With DFT-r2SCAN, we obtain for RhMnGe in Ima2 an elastic constant (C11) of 190 GPa, an elastic constant (C12) of 118 GPa, an elastic constant (C13) of 124 GPa, an elastic constant (C22) of 240 GPa, an elastic constant (C23) of 118 GPa and an elastic constant (C33) of 259 GPa.

With DFT-r2SCAN, we obtain for Rh6TaSc in Fm-3m an elastic constant (C11) of 368 GPa, an elastic constant (C12) of 185 GPa and an elastic constant (C44) of 172 GPa.

Calculations on ZnCu2Ni4 in C2/m with DFT-r2SCAN yield an elastic constant (C44) of 112 GPa, an elastic constant (C55) of 66.0 GPa, an elastic constant (C66) of 112 GPa, an elastic constant (C15) of -36.1 GPa, an elastic constant (C25) of -0.7 GPa and an elastic constant (C35) of 36.2 GPa.

Calculations on Zn4Ba3Si2 in C2/m with DFT-r2SCAN yield an elastic constant (C11) of 71.4 GPa, an elastic constant (C12) of 21.5 GPa, an elastic constant (C13) of 26.8 GPa, an elastic constant (C22) of 88.8 GPa, an elastic constant (C23) of 24.2 GPa and an elastic constant (C33) of 68.1 GPa.

Calculations on Y3CTe in Cmcm with DFT-r2SCAN yield an elastic constant (C11) of 161 GPa, an elastic constant (C12) of 39.1 GPa, an elastic constant (C13) of 39.3 GPa, an elastic constant (C22) of 89.6 GPa, an elastic constant (C23) of 60.6 GPa and an elastic constant (C33) of 159 GPa.

With DFT-r2SCAN, we obtain for Er2YbS4 in Pnma an elastic constant (C44) of 23.8 GPa, an elastic constant (C55) of 39.3 GPa and an elastic constant (C66) of 51.4 GPa.

With DFT-r2SCAN, we obtain for Sn3InBa in Cmcm an elastic constant (C44) of 17.0 GPa, an elastic constant (C55) of 10.7 GPa and an elastic constant (C66) of 13.0 GPa.

With r²SCAN+rVV10, we obtain for Y2LaSb3 in P-3m1 an elastic constant (C11) of 110 GPa, an elastic constant (C12) of 31.8 GPa, an elastic constant (C13) of 45.9 GPa, an elastic constant (C33) of 96.7 GPa, an elastic constant (C44) of 52.9 GPa and an elastic constant (C14) of 19.9 GPa.

With r²SCAN+U, we obtain for Zr11VO24 in Pmm2 an elastic constant (C44) of 23.2 GPa, an elastic constant (C55) of 14.9 GPa and an elastic constant (C66) of 151 GPa.

Calculations on sodium strontium orthoborate in P21/c with DFT-r2SCAN yield an elastic constant (C46) of -9.0 GPa.

Calculations on Zr3Co4Ge2Si2 in Immm with DFT-r2SCAN yield an elastic constant (C44) of 107 GPa, an elastic constant (C55) of 111 GPa and an elastic constant (C66) of 138 GPa.

With DFT-r2SCAN, we obtain for AuLa in Cmcm an elastic constant (C44) of 28.9 GPa, an elastic constant (C55) of 27.8 GPa and an elastic constant (C66) of 6.0 GPa.

Calculations on CoTiGe in P-62m with DFT-r2SCAN yield an elastic constant (C11) of 303 GPa, an elastic constant (C12) of 104 GPa, an elastic constant (C13) of 140 GPa, an elastic constant (C33) of 189 GPa and an elastic constant (C44) of 114 GPa.

Calculations on AlNaAs2O7 in P21/c with DFT-r2SCAN yield an elastic constant (C44) of 65.9 GPa, an elastic constant (C55) of 45.2 GPa, an elastic constant (C66) of 49.7 GPa, an elastic constant (C15) of 15.5 GPa, an elastic constant (C25) of 16.7 GPa and an elastic constant (C35) of 14.0 GPa.

Calculations on AlZnZr in Imma with DFT-r2SCAN yield an elastic constant (C11) of 231 GPa, an elastic constant (C12) of 68.2 GPa, an elastic constant (C13) of 67.5 GPa, an elastic constant (C22) of 232 GPa, an elastic constant (C23) of 41.9 GPa and an elastic constant (C33) of 242 GPa.

Calculations on SnGeAsP in P3m1 with r²SCAN+rVV10 yield an elastic constant (C11) of 111 GPa, an elastic constant (C12) of 33.0 GPa, an elastic constant (C13) of 24.7 GPa, an elastic constant (C33) of 54.9 GPa, an elastic constant (C44) of 36.3 GPa and an elastic constant (C14) of 13.9 GPa.